Computed values

When Na5InO4 [Pmmn, no. 59] is calculated with G0W0 with spin-orbit coupling, the calculated band gap Eg is 4.25 eV.
When Hg3Ta2O2F8 [P-1, no. 2] is calculated with hybrid DFT (HSE06), the calculated band gap Eg is 2.21 eV.
When K2O2 [P-62m] is calculated with hybrid DFT (HSE06), the calculated band gap Eg is 4.16 eV.
When ZnGa2P4 [P21] is calculated with DFT (r2SCAN), the calculated band gap Eg is 1.59 eV.
When SbNF8 [Cm, no. 8] is calculated with r²SCAN+D4, the calculated band gap Eg is 3.44 eV.
When KCu6Se5 [P-4m2] is calculated with DFT (r2SCAN), the calculated band gap Eg is 0.00 eV.
We ran hybrid DFT (HSE06) on WMoO6 [P4mm] and found that its calculated band gap Eg is 0.87 eV.
When Na3AlF6 [P21/c] is calculated with r²SCAN+rVV10, the calculated band gap Eg is 8.00 eV.
We ran r²SCAN+rVV10 on SiB2O5 [R32, no. 155] and found that its calculated band gap Eg is 6.51 eV.
When Ti4Ag9Ga3 [P4/mmm] is calculated with r²SCAN+rVV10, the calculated band gap Eg is 0.00 eV.
As measured, PdSe2 (Pbca) has a band gap of 0.4 eV (orthorhombic, polycrystal, thermal gap, p-type). We ran hybrid DFT (HSE06) on orthorhombic PdSe2 [Pbca, no. 61] and found that its calculated band gap Eg is 0.56 eV.
When ScGe2Cl6F [P-6m2, no. 187] is calculated with rev-vdW-DF2, the calculated band gap Eg is 0.65 eV.